Simulation summary

At the GGA-PBEsol level, ordered Ta0.5Nb0.5SF2 in P4/mmm, No. 123 (2/2 superlattice) shows an electronic DOS in a window of about ±0.4 eV centered on the Fermi energy of 0.441 states/eV per atom.

At the PET-MAD-S 1.6 (machine-learned potential) level, LiScSeS in P3m1, No. 156 (2/2 superlattice) shows a cell volume per atom of 22.5 Å³/atom.

According to optB86b-vdW, a 2D form of WSTe (remark: doubtful) has an electron affinity χ of 3.25 eV.

At the GGA-PBEsol level, LaScAl2O6 in P4/mmm, No. 123 (2/2 superlattice) shows a CBM effective mass of 0.85 m₀.